When SrIn2O4 (Fd-3m) (bands: hse06, direction: fastest, kelvin: 300, field: 300, length: 50) is calculated with ensemble Monte Carlo (on r²SCAN's valleys corrected by HSE06), the drift velocity of electrons at 300 kV/cm is 2.07 10⁷ cm/s, the mean energy of electrons at 300 kV/cm is 0.343 eV, the mean velocity of electrons over their first 50 nm at 300 kV/cm is 1.87 10⁷ cm/s and the electron mobility along the field by Monte Carlo is 220 cm²/(V s).